Simulation summary

| compound | case | functional | remark | result |
|---|---|---|---|---|
| the transition state for diffusion of C into the Ni/Si-terminated NiSi(111) surface | axes b < a < c, 1.3 C atoms/nm², between its most stable site on the surface and that up to 2.15 Å deep | rev-vdW-DF2 | the saddle leads to a state with a displaced host atom | lower transverse-mode frequency of carbon in the rigid-lattice approximation 369 cm^-1; higher of the two C vibrational frequencies perpendicular to the path (host atoms fixed) 645 cm^-1 |
| the transition state for diffusion of C into the Al-terminated θ-CuAl2(001) surface | 1.4 C atoms/nm², between its most stable site up to 2.15 Å deep and that 2.15 to 4.3 Å deep | rev-vdW-DF2 | - | lower transverse-mode frequency of carbon in the rigid-lattice approximation 476 cm^-1; higher of the two C vibrational frequencies perpendicular to the path (host atoms fixed) 579 cm^-1 |
| atomic C on the Ir(100) surface | 1.7 C atoms/nm², most stable site | rev-vdW-DF2 | the real surface reconstructs, unlike this one | vibrational wavenumber of C in the frozen host (lowest of its three modes) 347 cm^-1; middle of the three vibrational frequencies of C (host atoms fixed) 502 cm^-1; vibrational wavenumber of C in the frozen host (highest of its three modes) 503 cm^-1 |
| atomic C on the Si-terminated Mo3Si(110) surface | 1.5 C atoms/nm², most stable site | rev-vdW-DF2 | - | vibrational wavenumber of C in the frozen host (lowest of its three modes) 230 cm^-1; middle of the three vibrational frequencies of C (host atoms fixed) 491 cm^-1; vibrational wavenumber of C in the frozen host (highest of its three modes) 546 cm^-1 |